At the r2SCAN molecular dynamics level, the B PKA in BN (hexagonal BN structure, bonded to 3 N, 192-atom cell at 0 K, at r2SCAN+rVV10's lattice, kicked about 3° off [-1010], 3° from pointing at a bonded neighbour, on a line that passes 0.1 Å from the N atom 1.4 Å ahead, one trajectory after a recoil of 39.1 eV) shows an E<sub>kin</sub> of the PKA at 2.13 fs of 23.57 eV, an E<sub>kin</sub> of the PKA at 3.02 fs of 7.02 eV, an E<sub>kin</sub> of the PKA at 4.66 fs of 0.93 eV, an E<sub>kin</sub> of the PKA at 6.96 fs of 2.85 eV, an E<sub>kin</sub> of the PKA at 10 fs of 4.18 eV and an E<sub>kin</sub> of the PKA at 16.06 fs of 2.98 eV.